Computed values

Task: estimate the r²SCAN+rVV10 result for a free-standing (101) film of 8 cation layers cut from polar orthorhombic (Pca21) HfO2 (polar axis c, with 3 H2O taken up on each face and 1 × (H⁺ taken off on the positive face and H⁺ added on the negative face) per 36 Å² cell) (remark: not checked against measurements).
Answer: average bond length in cation layer 7 from the positive polar surface 2.133 Å and average bond length in cation layer 8 from the positive polar surface 2.111 Å

Task: estimate the r²SCAN+rVV10 result for an antipolar Pbca ZrO$_{2}$ (100) slab in vacuum (7 cation layers) (hkl relative to a 10.1 Å × 5.3 Å × 5.1 Å cell, unpassivated) (remark: not checked against measurements).
Answer: mean cation–anion bond length in cation layer 7 (numbered from the higher-vacuum-level side) 2.088 Å

Task: estimate the r²SCAN+rVV10 result for a free-standing (111) slab of monoclinic (P21/c) Hf$_{0.5}$Zr$_{0.5}$O$_{2}$ with 8 cation layers (alternately stacked Hf and Zr planes, 2 F replacing one O at a coverage of 4 substitution(s) per 49 Å² cell on each face) (remark: not checked against measurements).
Answer: mean cation–anion bond length in cation layer 7 (numbered from the higher-vacuum-level side) 2.135 Å and mean cation–anion bond length in cation layer 8 (numbered from the higher-vacuum-level side) 2.094 Å